First-principles data

crystal; space group; case; method; cell volume per atom [Å³/atom]
InSn; P4/mmm; at 3 GPa; optB88-vdW; 27